Simulation summary

When silver tin telluride (Ag$_4$Sn$_2$Te$_5$) in R$\bar{3}$m is calculated with r2SCAN+rVV10, the barycentre of the filled part of the Te 5s band referenced to the Fermi energy is -11.41 eV, the Te 5p orbital occupancy per atom is 4.5 and the barycentre of the filled part of the Te 5p band referenced to the Fermi energy is -2.79 eV. We ran DFT (r2SCAN) on Sc$_4$GeC$_2$ in Cmcm and found that its barycentre of the filled part of the C 2p band referenced to the Fermi energy is -1.62 eV. When Th$_4$GeAsTe$_2$ in P2/m is calculated with r2SCAN+rVV10, the barycentre of the filled part of the Ge 4p band referenced to the Fermi energy is -2.30 eV, the As 4s orbital occupancy per atom is 1.4, the barycentre of the filled part of the As 4s band referenced to the Fermi energy is -11.26 eV, the As 4p orbital occupancy per atom is 3.5, the barycentre of the filled part of the As 4p band referenced to the Fermi energy is -3.50 eV and the Te 5s orbital occupancy per atom is 1.6. When barium lanthanum sulfide (Ba$_2$La$_3$S$_6$) in C2/m is calculated with r2SCAN+rVV10, the barycentre of the filled part of the S 3p band referenced to the Fermi energy is -3.95 eV.